Crystal & Space group & System & Method & Remark & Highest phonon wavenumber at q = 0 (without LO–TO splitting) [1/cm] \\
\hline
monoclinic yttrium sodium oxide YNaO2 & No. 12 & - & r2SCAN+D3(BJ)-ATM & without LO-TO splitting & 490 \\
thortveitite-type scandium pyrosilicate & - & +0.5% uniaxial strain along [001] & r²SCAN & without LO-TO splitting & 1158 \\
monoclinic sodium silver thorium sulfide Na2Ag2ThS4 & No. 12 & - & r²SCAN & without LO-TO splitting & 291 \\
tetragonal copper aluminum sulfide Cu3AlS4 & No. 121 & - & HSE & without LO-TO splitting & 426 \\
monoclinic In2AlPAs2 & No. 8 & - & PET-OMAD-S (machine-learned potential) & without LO-TO splitting & 405 \\
rhombohedral potassium lead tin chloride K2PbSnCl6 & No. 146 & - & r²SCAN & without LO-TO splitting & 241 \\
cubic Mo-Ni-Al compound MoNiAl2 & No. 225 & +3% biaxial strain in the (001) plane, other dimensions held & EAM (force field) & without LO-TO splitting & 215 \\
monoclinic diyttrium triselenide & No. 15 & - & PET-MAD-S 1.6 (machine-learned potential) & without LO-TO splitting & 230 \\
trigonal potassium lithium zirconium fluoride KLiZrF6 & No. 149 & - & r²SCAN & without LO-TO splitting & 576 \\
trigonal InAlBP3 & No. 156 & on the lattice of InAlBAs3 & LDA & without LO-TO splitting & 648 \\
KCdSbCl6 & P312 & -1% biaxial strain in the (0001) plane & r²SCAN & without LO-TO splitting & 250 \\
hexagonal magnesium diboride & - & +3% shear strain between [1-100] and [11-20] & r²SCAN & without LO-TO splitting & 708 \\
monoclinic MgAl2GeN4 & No. 6 & - & GGA-PBEsol & without LO-TO splitting & 830 \\
monoclinic strontium tungsten oxide SrW2O6 & No. 12 & -0.5% biaxial strain in the (001) plane & r²SCAN & without LO-TO splitting & 781 \\
cubic platinum digermanide & No. 225 & on the lattice of PtSn2 & optB86b-vdW & without LO-TO splitting & 77 \\
ZrTiNi2Ge4 & P4mm & at 15 GPa & MACE-MPA-0 (machine-learned potential) & without LO-TO splitting & 311 \\